DFT results

* Al₅Sb₃Te₃ (space group Pmm2): DFT (r2SCAN) net magnetic moment μ 0.0 μ_B/atom
* Dy₆LuO₃₆Pr₁₇ (space group P1): DFT (r2SCAN) (remark: 4f moments left out) net magnetic moment μ 0.0 μ_B/atom
* Be2Sn2AsP3 (space group C2): hybrid DFT (HSE06) net magnetic moment μ 0.0 μ_B/atom
* W3O8 (space group Pbam): r2SCAN+U net magnetic moment μ 0.0 μ_B/atom
* rock-salt FRb (space group Fm3̄m): DFT (r2SCAN) net magnetic moment μ 0.0 μ_B/atom
* La4Sc4BO10 (space group C2/m): DFT (r2SCAN) net magnetic moment μ 0.0 μ_B/atom
* BeMgSe₂ (space group I4̄2d): r2SCAN+rVV10 net magnetic moment μ 0.0 μ_B/atom
* Hf₅Rh₃ (space group P4/mmm): DFT (r2SCAN) net magnetic moment μ 0.0 μ_B/atom
* Mo2TeSe3 (space group P3m1): r2SCAN+D4 net magnetic moment μ 0.0 μ_B/atom
* Cd₃Hg₈OsS₄Te₈ (space group Cm): r2SCAN+rVV10 net magnetic moment μ 0.0 μ_B/atom
* HT-CoLiO₂: DFT (r2SCAN) net magnetic moment μ 0.0 μ_B/atom
* Ba₂Bi₂Ca₂S (space group I4/mmm): r2SCAN+rVV10 net magnetic moment μ 0.0 μ_B/atom
* Al₃La₉N₂ (space group P3̄m1): DFT (r2SCAN) (remark: the magnetic order is undecided) net magnetic moment μ 0.1 μ_B/atom
* BaRu₂Sb₂ (space group I4/mmm): DFT (r2SCAN) net magnetic moment μ 0.0 μ_B/atom
* C₂GaNb₅ (space group Immm): DFT (r2SCAN) net magnetic moment μ 0.0 μ_B/atom
* HgLa₃O₂ (space group P3̄m1): DFT (r2SCAN) net magnetic moment μ 0.2 μ_B/atom